Crystal, Method, Remark, Result
"non-crystalline Sn–Ga–In–O (24.9 at.% Sn, 5.3 at.% Ga, 4.9 at.% In and 65 at.% O)", r2SCAN, a learned potential made the glass, ε(0) 14.1
"non-crystalline Si–Al–O–N (30 at.% Si, 8.9 at.% Al, 36.7 at.% O and 24.4 at.% N)", r2SCAN, a learned potential made the glass, ε(0) 6.96
"non-crystalline Si–Mg–O (28.3 at.% Si, 7.5 at.% Mg and 64.2 at.% O)", HSE06, a learned potential made the glass, calculated electronic gap counting tail states 5.55 eV
"non-crystalline Si–Al–O (24.6 at.% Si, 10.5 at.% Al and 64.9 at.% O)", r2SCAN with HSE06's shift, a learned potential made the glass, calculated Tauc band gap 6.64 eV; index of refraction at 633 nm 1.517
"non-crystalline Zn–In–W–O (21.3 at.% Zn, 10.3 at.% In, 7.9 at.% W and 60.5 at.% O)", r2SCAN, a learned potential made the glass, ε(0) 15.4
"non-crystalline Zr–Bi–W–O (16 at.% Zr, 8 at.% Bi, 8 at.% W and 68 at.% O)", r2SCAN with HSE06's shift, a learned potential made the glass, calculated Tauc band gap 3.82 eV; index of refraction at 633 nm 2.146
amorphous Sb33As7Se60, r2SCAN+rVV10, a learned potential made the glass, volumetric mass density 5.066 g/cm^3; elastic modulus (E) 19.0 GPa; mean coordination 2.55; bond length (mean) 2.609 Å; formation energy relative to the pure elements -0.159 eV/atom
non-crystalline GeTeSe (atomic ratio Ge:Te:Se = 25:27:48), r2SCAN, a learned potential made the glass, ε(0) 12.2
non-crystalline GeSbSe (atomic ratio Ge:Sb:Se = 14:20:66), r2SCAN with HSE06's shift, a learned potential made the glass, index of refraction at 1550 nm 2.820
"non-crystalline Si–B–O–N (27 at.% Si, 14.6 at.% B, 23.4 at.% O and 35 at.% N)", r2SCAN, a learned potential made the glass, ε(0) 5.96
amorphous La50Hf42Pb8 oxide, r2SCAN, a learned potential made the glass, ε(0) 23.4
amorphous Sb50Si18Te32, r2SCAN with HSE06's shift, a learned potential made the glass, index of refraction at 1550 nm 5.098
non-crystalline GeTeSe (atomic ratio Ge:Te:Se = 11:49:40), r2SCAN with HSE06's shift, "a learned potential made the glass; this method failed a lab check: Tauc gap, between like materials", calculated Tauc band gap 0.885 eV
"non-crystalline SiCN:H (28 at.% Si, 27 at.% C, 7 at.% N and 38 at.% H, mass density 2.409 g cm⁻³)", r2SCAN+rVV10, a learned potential made the glass, elastic modulus (E) 181 GPa; bond length (mean) 1.850 Å; formation energy relative to the pure elements -0.142 eV/atom; P 5.2 GPa
non-crystalline GeSbSeS (atomic ratio Ge:Sb:Se:S = 5:34:56:5), r2SCAN+rVV10, a learned potential made the glass, volumetric mass density 4.972 g/cm^3; elastic modulus (E) 18.2 GPa; mean coordination 2.51; bond length (mean) 2.585 Å; formation energy relative to the pure elements -0.204 eV/atom
non-crystalline GeTeSe (atomic ratio Ge:Te:Se = 27:51:22), r2SCAN with HSE06's shift, "a learned potential made the glass; this method failed a lab check: Tauc gap, between like materials", calculated Tauc band gap 0.854 eV